HfSSe [C2/m, No. 12]; r2SCAN+rVV10 (remark: doubtful); average electron effective mass 0.50 m_e
AlMoB3 [Cm, No. 8]; DFT (PBEsol); formation enthalpy -0.08 eV atom⁻¹
LiHTa2O6 [R3, No. 146], P = 5 GPa; r2SCAN meta-GGA; computed E_g (direct) 4.216 eV
Ti3CaSr2O9 [Cmmm, No. 65], uniaxial strain ∥ [010]: +2%; rigid-ion Morse (force field); strain energy per atom 3.646 meV atom⁻¹; uniaxial stress σ (positive in tension) 4.894 GPa
MoW2GeSi5 [Cm, No. 8], biaxial ε_∥ = +3%, (100) plane; r2SCAN meta-GGA; lattice constant a 11.96 angstrom; b-axis length 4.706 angstrom; c-axis lattice parameter 4.686 angstrom; theoretical density 8.674 g/cm³; avg. NN distance r_NN 2.585 angstrom; minimum first-shell coordination distance d_min of Mo 2.571 angstrom
TiPbO3 [P4mm, No. 99], biaxial ε_∥ = +3.6%, (001) plane; DFT-LDA; strain component in the direction normal to (001) -4.028 %
In2CuAgPt4 [P4/mmm, No. 123], uniaxial strain ∥ [110]: -1.5%; MACE-MPA-0 (machine-learned potential); volume per atom 16.4 Å³/atom
GeCrTe3, sheet, +0.8% biaxial strain in its plane; DFT (PBEsol); avg. NN distance r_NN 2.590 angstrom; vertical distance between the top and bottom atoms 3.370 angstrom; minimum first-shell coordination distance d_min of Cr 2.735 angstrom; longest Cr bond length in the first coordination shell 2.735 angstrom
Mn5LiO8 [R3m, No. 160]; r2SCAN meta-GGA; highest spin magnetic moment among all atomic sites 4.420 Bohr magnetons
AlInHgTe4 [I-4, No. 82]; DFT (PBEsol); computed E_g (direct) 0.988 eV
ordered Sn0.0625Si0.4375Ge0.5 [Cm, No. 8], biaxial ε_∥ = +2.4%, (100) plane; MACE-MPA-0 (machine-learned potential); strain energy per atom 11.14 meV atom⁻¹; avg. in-plane stress (+ = tension) 3.147 GPa
vacancy-ordered double perovskite K2PtBr6 [Fm-3m], +3% biaxial strain in the (001) plane, other dimensions held; DFT-LDA; wavenumber of the lowest-lying optical phonon at the Brillouin zone centre (negative if imaginary) -33.90 1/cm